Computed values

stishovite (SiO2), (110) face, film thickness 8.9 Å | HSE06@PBE | EA: 3.67 eV [measured: SiO2 (amorphous): electron affinity = 0.9 eV (298 K)]